Simulation summary

the reaction cyclo[C(CH2CH3)(SiH)CHCHCHCH]* → cyclo[C(CH2CH3)(Si)CHCHCHCH]* + H* on Si-terminated CoSi2(111) by optB88-vdW//rev-vdW-DF2 (remark: not checked against measurements) -> energy change of the surface reaction, each species adsorbed on its own -0.04 eV
gaseous SiCl3(OSiH3)⁻, doublet, anion of: trichloro(siloxy)silane by ωB97X-D3(BJ) -> min. Si-Cl distance (centre to ligand) 2.120 Å, longest center-to-ligand Si–Cl distance 2.303 Å, centre-to-ligand Si–O distance 1.659 Å, smallest Cl-Si-Cl angle (at the central atom) 97 degrees, largest Cl-Si-Cl angle (at the central atom) 158 degrees, smallest Cl-Si-O angle (at the central atom) 94 degrees
Al(Me-amd)(CH3) adsorbed on Al/Ir-terminated IrAl(110), Me-amd: N,N'-dimethylacetamidinate by rev-vdW-DF2 -> d_min(Al–Ir), adsorbate Al to surface Ir 2.45 Å, d_min(Al_ads-Al_surf) 2.96 Å, d_min(N–Al), adsorbate N to surface Al 2.16 Å, max. Al-C bond length (adsorbate) 2.44 Å, max. Al-N bond length (adsorbate) 2.03 Å, max. C-N bond length (adsorbate) 1.47 Å
hexagonal La2O3 in P-3m1, cadmium dopant on a lanthanum site by HSE06 (remark: a further charge may be stable; not checked against measurements) -> lowest stable charge state -3 e
a free-standing (100) film of 6 cation layers cut from monoclinic (P21/c) Hf0.5Zr0.5O2, Hf and Zr in alternate planes, with 2 HF taken up on each face per 27 Å² cell by r2SCAN+rVV10 (remark: not checked against measurements) -> ECoN in cation layer 1 from the surface (mean of both sides) 6.5, ECoN in cation layer 2 from the surface (mean of both sides) 6.8, ECoN in cation layer 3 from the surface (mean of both sides) 6.7
Σ11 (995)/(-3 -3 13)[1-10] asymmetric tilt grain boundary in diamond-cubic Si by r2SCAN (remark: from thin grains and few k-points, so it can be tenths of an eV off) -> highest occupied state energy referenced to the bulk valence-band maximum -0.06 eV, lowest unoccupied state energy referenced to the bulk conduction-band minimum 0.03 eV
C-doped Σ13 (431)[-111] symmetric tilt grain boundary in bcc Mo, areal solute density 1/1.01 nm⁻² by r2SCAN (remark: this method missed its lab check) -> segregation energy at the most stable site, relative to an interstitial site in bulk Mo (negative = favorable segregation) -1.77 eV
bare TiN(111), ending in Ti by rev-vdW-DF2 -> d-band center position of Ti in the first atomic layer, with EF as zero 1.06 eV